Computed values

CsMn2P2 [I4/mmm, No. 139], (101) surface plane, 3.7 Å slab / DFT-LDA / magnetic moment 1.28 Bohr magnetons per atom
MoSi2-type Hf2Cu [I4/mmm], (110) surface, 11.0 Å film / r2SCAN+rVV10 / E_vac − EF 4.16 eV
Pt2Pd2GeSi [Cm, No. 8], Ni(Si) (next to 4 Pd and 4 Pt), 1 of 6 replaced / DFT (PBEsol) / electronic density of states near the Fermi level (within about 0.4 eV) 0.396 states/eV per atom
ZrTa7C8 [I4/mmm], neutral C vacancy (site 3 of 4), 32-atom cell / DFT (PBEsol) / electronic density of states near the Fermi level (within about 0.4 eV) 0.328 states/eV per atom